| Compound | Space group | Theory | Result |
|---|---|---|---|
| Co<sub>7</sub>H | No. 166 | r2SCAN | rigidity modulus 104 GPa; Young's modulus 267 GPa |
| Sc2Sn | P63/mmc | r2SCAN | maximum local moment m<sub>max</sub> 0.73 Bohr magnetons; μ_0M_s 0.31 T; spin polarization ratio at the Fermi energy (absolute value) 26 %; energy change from FM to the most stable non-FM ordering 35 meV per magnetic atom |